Computed values

r²SCAN predicts that the (123) surface of Ni8ZnSi2 (Immm) (no spin) has a work function of 5.0 eV.
the study of a defect (r2SCAN, against HSE06's band edges) gives Na in an interstitial position in InGa2AlO6 (C2/c, #15) a defect's formation energy in mid-gap, under the growth that favours it of 1.27 eV and an interstitial's formation energy in mid-gap, from its element of -0.21 eV.
r²SCAN gives the (001) MnCo4Ga3 surface (Pmmm, #47) an adsorption energy of O by r2SCAN of 0.068 eV.
r²SCAN predicts that Pu2Ni2Sn (P4/mbm) has a volume of 20 Å³/atom.